DFT results

We ran HSE06 on r2SCAN geometries on a Ga atom (bonded to 4 O at 1.84 to 1.88 Å) in low-density non-crystalline InGaZnO$_{4}$ (mass density 5.53 g/cm³) (defect-free quenched configuration #5) (remark: such values missed their lab check; a learned potential made the glass) and found that its ⁷¹Ga QCC (C_Q) is 13.1 MHz.